DFT results

Ga3Al3As2Sb4 [P3m1]; LDA (remark: doubtful: it includes the strain energy of another functional's geometry); ΔH_f: -0.16 eV per atom